DFT results

| Crystal | Symmetry | Theory | Bandgap (r2SCAN, SOC included) [eV] | measured |
|---|---|---|---|---|
| In$_2$HfI$_2$Br$_4$ | C2/m | r2SCAN + spin-orbit coupling | 2.29 | - |
| potassium yttrium actinium oxide (K$_3$Y$_2$AcO$_6$) | C2/m | r2SCAN + spin-orbit coupling | 3.89 | - |
| Rb2NaSc3F12 | R-3m | r2SCAN + spin-orbit coupling | 7.04 | - |
| KCaSbCl$_6$ | P312 | r2SCAN + spin-orbit coupling | 3.50 | - |
| sodium cadmium scandium fluoride (NaCd$_2$ScF$_8$) | Cmmm | r2SCAN + spin-orbit coupling | 5.18 | - |
| potassium beryllium tin sulfide (K$_2$BeSnS$_4$) | I$\bar{4}$ | r2SCAN + spin-orbit coupling | 2.90 | - |
| Rb2RhAgH6 | P-3m1 | r2SCAN + spin-orbit coupling | 2.64 | - |
| Ca2Sn3O8 | C2/m | r2SCAN + spin-orbit coupling | 3.28 | - |
| Tl$_2$HgGeTe$_4$ | I$\bar{4}$2m | r2SCAN + spin-orbit coupling | 0.11 | - |
| RuAsP | Pmn2$_1$ | r2SCAN + spin-orbit coupling | 0.46 | RuAsP (phase not stated): optical gap 0.8 eV (298 K, approximate, sintered powder, diffuse reflectance) |
| Ca3TaAs3O | Pnma | r2SCAN + spin-orbit coupling | 1.57 | - |
| C$_5$H$_{11}$NO$_5$ | Cc | r2SCAN + spin-orbit coupling | 5.62 | - |
| C3H19NNa2O12P2 | P-1 | r2SCAN + spin-orbit coupling | 5.16 | - |
| Tl$_2$SiSe$_2$S | C2/m | r2SCAN + spin-orbit coupling | 1.75 | - |
| potassium tungsten oxide (K$_2$WO$_4$) | C2/m | r2SCAN + spin-orbit coupling | 5.24 | - |
| CaBiBS$_4$ | C2/m | r2SCAN + spin-orbit coupling | 1.94 | - |